First-principles data

1. RuAl (ruthenium aluminide) [Pm3̄m], Pt impurity, rich limits set by the pure elements or spontaneous vacancies, ignoring other compounds: PBEsol on r2SCAN geometries (remark: the same calculation in r2SCAN missed its lab check) activation energy for Ru-vacancy-mediated diffusion at equilibrium under Ru-rich conditions, referenced to the most stable site 4.18 eV, Q (V_Ru mechanism, equilibrium, Al-rich, from the most stable site) 2.92 eV